Calculated properties

At the GGA-PBEsol level, In2Ga2N3Sb (space group R3m) shows a bulk modulus B of 95 GPa.
According to DFT-LDA, HP-Bi2O3 (space group P31c) (biaxial ε∥ = +0.8%, (10-10) plane) has a strain energy of 0.722 meV/atom and a mean biaxial stress (tension positive) of 0.929 GPa.
According to SevenNet-l3i5 (machine-learned potential), FePt2Ni (space group P4/mmm) (remark: without LO-TO splitting) has a highest Γ-point phonon frequency of 207 cm⁻¹.
At the rMS-RPBEl level, Zr4AgZn (space group P4/mmm) (in the Ti4AgZn lattice) shows a density of states within about 0.2 eV of the Fermi energy of 0.702 states/eV per atom.